First-principles data

1. CuPdBa3 (P2_1/m): r2SCAN volume 36.4 Å³ per atom